DFT results

| Formula | Space group | Functional | Bulk modulus [GPa] |
|---|---|---|---|
| Co3Ni7 | Amm2 | EAM (force field) | 194 |